DFT results

LDA predicts that Al3PO7 [R3m, no. 160] has a conduction-band effective mass of 0.44 m0.

GGA-PBEsol gives antiferroelectric PbZrO3 (under biaxial strain of +3% in the (001) plane) a conduction-band effective mass of 0.36 m0.

GGA-PBEsol predicts that LuCuMgAs2 [P3m1, no. 156] (remark: doubtful: the gap is so narrow that the bands may be inverted) has a conduction-band effective mass of 0.48 m0.

GLLB-SC predicts that NaLiZnTe2 [P3m1] (-1.5% biaxial strain in the (0001) plane) has a conduction-band effective mass of 0.15 m0.

TASK predicts that wurtzite ZnTe (-2.4% biaxial strain parallel to (10-10), zero out-of-plane strain) has a conduction-band effective mass of 0.22 m0. Experimentally, unstrained ZnTe (phase not stated) has an electron mass of 0.122 m_e (3.5 K, cyclotron resonance).

GGA-PBEsol gives Nb2CoIrSi2 [P-4m2, no. 115] (remark: doubtful) a conduction-band effective mass of 0.19 m0.

LDA gives C6H3I2NSe3 [P-1, no. 2] (remark: doubtful) a conduction-band effective mass of 1.34 m0.

WC predicts that Li3CuCl4 [R3m, no. 160] has a conduction-band effective mass of 0.43 m0.

MS2 predicts that GeSi5 [P2/c, no. 13] (+3% biaxial strain parallel to (001), zero out-of-plane strain) has a conduction-band effective mass of 0.30 m0.

rev-vdW-DF2 gives GaB2N2As [Fmm2, no. 42] a conduction-band effective mass of 0.35 m0.

LDA gives SrLa2SnO6 [R-3] (on the lattice of CaLa2SnO6) a conduction-band effective mass of 0.60 m0.

TASK predicts that Cs2AuAs [Cmcm, no. 63] (lattice parameters set to Cs2AuSb values) has a conduction-band effective mass of 0.57 m0.

GGA-PBEsol predicts that ScAgSe2 [P-3m1] (+2.25% biaxial strain in the (10-10) plane, other dimensions held) (remark: doubtful) has a conduction-band effective mass of 0.46 m0.

GGA-PBEsol predicts that BaTa2As2O11 [R-3m, no. 166] (under +3% shear between [1-100] and [11-20]) has a conduction-band effective mass of 0.61 m0.

rVV10 predicts that C5H4N2O3Se2 [P-1, no. 2] (lattice parameters set to C5H4N2O3S2 values) has a conduction-band effective mass of 2.35 m0.

HSE gives Cs2AuH5 [I4mm, no. 107] (under biaxial strain of -3% in the (001) plane) a conduction-band effective mass of 0.70 m0.